Calculated properties

GFN1-xTB (tight binding) predicts that nitrogen on the selenium site (site 4 of 8) in MoW2NbSe8 (P3m1) (1 in 24) has a density of states within about 0.4 eV of the Fermi level of 0.394 states/eV per atom.